crystal; symmetry; method; result
SrSb; P63/mmc; r2SCAN+rVV10; "lightness (L*) 69; redness (a*) -6; color parameter b* -2; CIELAB chroma C* 6"
Sn₂CuNi; Pmma; r2SCAN meta-GGA; formation energy per atom -0.02 eV atom⁻¹
Ce3Pb5Sn2; Cmmm; r2SCAN meta-GGA; "smallest tin–tin separation d_min 3.05 Å; shortest Ce–Pb distance 3.33 Å; smallest lead–lead separation d_min 3.33 Å"
AlTeO₃F; P2₁/c; GW (G0W0 from r2SCAN); "calculated E_g (direct) 6.52 eV; spectral weight of the quasiparticle peak at the VBM 0.79; quasiparticle renormalization factor Z at the CBM 0.83; calculated SOC-corrected band gap 6.41 eV; calculated E_g^dir (with SOC) 6.42 eV"
Sr2SiSe4; P21/m; r2SCAN+rVV10; "silicon 3p occupation number per atom 2.3; selenium 4p occupation number per atom 5.0; DOS-weighted average of E − E_VBM over occupied Se 4p states -1.98 eV"
In₈CuLa₂; P4/mmm; r2SCAN meta-GGA; "unscreened plasma energy of the conduction electrons 4.72 eV; lowest bare plasma energy over all polarisations 3.84 eV; lowest plasmon frequency 11.92 eV; negative of the ratio of the real to the imaginary part of the permittivity at 633 nm 0.74; total solar absorptance of an opaque surface 28 %; light transmittance τ_v of a 10 nm layer 20 %"
Ga₅Cu₂Sc₅; C2/m; r2SCAN meta-GGA; "gallium 4p occupation number per atom 2.7; E_F-referenced center of mass of the occupied Ga 4p partial DOS -2.42 eV"
PdBa₂Se; Cmcm; r2SCAN+rVV10; cell volume per atom 33.5 A^3/atom
Au₅PtLi₂; I4/mmm; r2SCAN meta-GGA; "imaginary part of the dielectric constant due to interband transitions at 0.5 eV 75; imaginary part of the dielectric constant due to interband transitions at 0.75 eV 44; imaginary part of the dielectric constant due to interband transitions at 1 eV 34; imaginary part of the dielectric constant due to interband transitions at 1.25 eV 37; imaginary part of the dielectric constant due to interband transitions at 1.5 eV 22; imaginary part of the dielectric constant due to interband transitions at 2 eV 14"
MoTa₂Se₆; C2/m; r2SCAN+rVV10; "V_zz(Ta) -16.8 ×10²¹ V/m²; (V_xx − V_yy)/V_zz at the Ta site 0.01; Ta quadrupolar coupling constant C_Q (absolute value) 1291 MHz; highest ν_NQR(Ta) 277 MHz; V_zz(Mo) -10.5 ×10²¹ V/m²; (V_xx − V_yy)/V_zz at the Mo site 0.49"
La3PtCu; C2/m; r2SCAN meta-GGA; "ρ × λ (worst axis) 33.8 ×10⁻¹⁶ Ω m²; current spin polarization 3 %"
V2Ru3Si2; R3m; r2SCAN meta-GGA; "lightness (L*) 81; redness (a*) 1; color parameter b* 0.00; CIELAB chroma C* 1"
In₂PdBa; Cmcm; r2SCAN meta-GGA; cell volume per atom 27.3 A^3/atom
FeMn₃Ti₂; R3̄m; r2SCAN meta-GGA; "reflectance at 450 nm 55 %; reflectance at 550 nm 62 %; reflectance at 633 nm 63 %; reflectance at 650 nm 63 %"
Li₆NBr₃; P2₁/c; r2SCAN meta-GGA; "C11 52.6 GPa; C12 13.5 GPa; C13 20.3 GPa; C22 47.4 GPa; C23 21.0 GPa; C33 28.3 GPa"
Sr2IrSn2; C2/m; r2SCAN meta-GGA; density of states at the Fermi energy 0.58 per eV per atom